Simulation summary

Formula	Case	Functional	Remark	Free-surface segregation energy from a substitutional site in bulk Mo (negative if bound) (solute at its most stable site on either fracture surface) [eV]
Mo (bcc) sigma-5 (210)[001] symmetric tilt boundary containing Rh	A = 0.89 nm² per solute	r2SCAN meta-GGA	not checked against measurements; the fracture surfaces are metastable	-1.61